bare Ru(0001) slab, reaction RuO4 → RuO3* + O* at a full inhibitor layer of isopropanol (bound by iPrOH → C3H7O* + ½ H2; 3.8 per nm²), less one molecule per cell,, 1.57 nm² cell, gas at 10 Pa by transition-state theory on rev-vdW-DF2//r2SCAN+rVV10 (remark: not checked against measurements; an unconfirmed saddle; its electronic state is in doubt; with estimated vibrations) => log10 of the site-normalized net reaction rate in s⁻¹ at 150 °C, with competing channels neglected 4.3, log10 of the site-normalized net reaction rate in s⁻¹ at 250 °C, with competing channels neglected 4.3, log10 of the site-normalized net reaction rate in s⁻¹ at 350 °C, with competing channels neglected 4.2
single gas-phase pair of neutral Cr and Ga atoms, lowest electronic state found, relative to the separate atoms by scalar-relativistic Hartree-Fock (remark: not checked against measurements) => interaction energy at a separation of 0.6 Å 653.5 eV, interaction energy at a separation of 0.7 Å 384.5 eV, interaction energy at a separation of 0.8 Å 241.5 eV, interaction energy at a separation of 0.9 Å 156.9 eV, interaction energy at a separation of 1 Å 102.0 eV, interaction energy at a separation of 1.1 Å 66.44 eV
CHCHNH2 adsorbed on the Al/Ni-terminated NiAl(110) surface by RPBE//rev-vdW-DF2 (remark: the same calculation in rev-vdW-DF2 missed its lab check) => formation energy taking CH4(g), NH3(g) and H2(g) as reference states 3.50 eV
oxygen vacancy near the a-HfO2/a-In3GaZn2O8 interface, 0.7 Å into the amorphous In3GaZn2O8 from interface 2, at a site bonded to 1 Hf + 3 In, Fermi level at the VBM of amorphous In3GaZn2O8, against O2 molecules by HISS (remark: one site in one model; not converged with the cell's size; a lower structure may be missing; not checked against measurements) => formation energy, charge state +2 -2.27 eV
amorphous Al2O3 with 7.2 OH per nm², carrying the product of O-H* + WCl5 → O-WCl4* + HCl, reaction WCl4* + H2 → WHCl3* + HCl, 1.11 nm² cell, gas at 10 Pa by transition-state theory on rev-vdW-DF2//r2SCAN+rVV10 (remark: not checked against measurements; one patch of a glass that a learned potential made; the precursor's own reaction is doubtful; the slab has a lower form) => kB T² d ln k/dT for the reaction from the adsorbed state at 250 °C 0.91 eV, common logarithm of the forward reaction rate coefficient (per second, from the adsorbed state) at 250 °C 2.9, log kb (base 10, backward reaction, s⁻¹) at 250 °C 8.4, Arrhenius activation energy of the gaseous product's desorption step, 250 °C 0.38 eV, lg(k_des/s⁻¹) for gaseous product desorption, T = 250 °C 11.6, log10 of the reactive sticking probability at 250 °C -12.7
Mo(110) (clean surface), Ru atom (bonded to 8 C, and to Mo of the surface) of intact adsorbed RuCpEt(CO)2, coverage 0.89 per nm² by r2SCAN ΔSCF on r2SCAN+rVV10 geometries (remark: not checked against measurements; less sure for a transition metal in a compound) => core-level Ru 3d5/2 binding-energy shift (relative to Ru bonded to 8 C in gaseous RuCpEt(CO)2, after adding the adsorbate-free surface's work function) -2.06 eV, initial-state part of the Ru 3d5/2 shift (relative to Ru bonded to 8 C in gaseous RuCpEt(CO)2, after adding the adsorbate-free surface's work function) 0.78 eV, final-state (screening) part of the Ru 3d5/2 shift (relative to Ru bonded to 8 C in gaseous RuCpEt(CO)2, after adding the adsorbate-free surface's work function) -2.84 eV
amorphous oxide with a metal composition of In:Ga:Zn = 1:3:6, O atom (bonded to 1 In, 1 Ga and 2 Zn; 3.41 Å from the defect) at interstitial H (charge -1; as a hydroxyl; nearest metals Zn at 2.4 Å, Zn at 2.4 Å, Zn at 2.6 Å, Ga at 2.7 Å and Ga at 2.8 Å) by r2SCAN (remark: such values missed their lab check; a learned potential made the glass; metals trap two of the electrons, and in HSE06 such forms are almost never as stable as charge +1; includes a lasting rearrangement of the glass) => electric quadrupole coupling constant C_Q of the O-17 nucleus -3.20 MHz, asymmetry parameter η of the electric field gradient tensor 0.61
SnO2 (P42/mnm) with F on 1.04% of the O sites (5.7×10²⁰ cm⁻³), periodic array of neutral dopants, at the undoped r2SCAN lattice, no spin-orbit coupling by r2SCAN (remark: the same calculation in HSE06 missed its lab check) => theoretical bandgap shift upon doping, measured between the host-like band edges -0.038 eV
wurtzite AlN with In on 16.7% of the cation sites, stress-free, one quasi-random Al40In8N48 cell, lowest unconstrained path found for polarization reversal in 48 formula units by r2SCAN+rVV10 (remark: not checked against measurements) => energy barrier to polarisation reversal, ΔEb 93.6 meV per formula unit
disordered RuO2 adlayer on Ru(0001) with surface OH coverage of 3.8 per nm² (model of native RuOx on Ru), reaction SiMe2(NMe2)2 → SiMe2(NMe2)* + NMe2* (SiMe2(NMe2)2 = bis(dimethylamino)dimethylsilane), 1.57 nm² cell by r2SCAN+rVV10 (remark: this method missed its lab check on barriers; includes a change of the surface's moments; includes a rearrangement of the surface; one patch of a glass that a learned potential made) => ETS − EIS, with the adsorbed state as initial state (IS) 1.25 eV
polar orthorhombic ZrO2 (space group 29) with cation-site Sb at 12.5% and compensating O vacancies on 3.12% of the O sublattice, stress-free, one quasi-random Zr28Sb4O62 cell, single domain, axis 1 the long one and 3 along the polarization as counted from fluorite by PBEsol (remark: not checked against measurements; uncertain, as one strain is very soft; functionals disagree widely) => piezoelectric charge coefficient (d33) -4.5 pm/V
amorphous InGaZnO4 generated with a cooling rate of 270 K/ps, O atom (bonded to 1 In, 2 Ga and 1 Zn; 2.84 Å from the defect) at an O vacancy holding one H (charge +1; as H on metal; the missing O was bonded to 2 In and 1 Ga; nearest metals Ga at 1.9 Å, In at 2.1 Å, In at 2.5 Å, Ga at 3.5 Å and In at 3.5 Å) by HSE06 on r2SCAN geometries (remark: such values missed their lab check; a learned potential made the glass; the sign means little, as η is near 1) => electric quadrupole coupling constant C_Q of the O-17 nucleus -0.90 MHz